crystal & space group & case & method & E$_{form}$ [eV/atom] \\
\hline
ordered Ga$_{0.5}$Al$_{0.5}$N & #156 & P3m1 order with 17% unlike pairs & PET-OMat-S (machine-learned potential) & -1.0 \\
TiVNbN$_3$ & #156 & - & r²SCAN & -1.4 \\